Computed values

r2SCAN meta-GGA predicts that MgPb2SnSeS3 (Pm) has a formation energy of -0.80 eV atom⁻¹.
rSCAN predicts that Ga₂Te₅ (digallium pentatelluride) (No. 87) (remark: doubtful: it includes the strain energy of another functional's geometry) has a formation energy of -0.30 eV atom⁻¹.
DFT (PBEsol) gives BaZnS₂O₈ (No. 148) a formation energy of -1.91 eV atom⁻¹.
HSE06 hybrid DFT predicts that AgCaAsO₄ (No. 82) has a formation energy of -1.65 eV atom⁻¹.